Simulation summary

With DFT (PBEsol), we obtain for SnGeSi (C2/m) a d_min (non-H atoms only) of 2.351 Å.

Calculations on Mo2N (P63/mmc) with DFT (PBE) yield a lattice constant a of 2.868 Å and a lattice parameter c of 10.21 Å.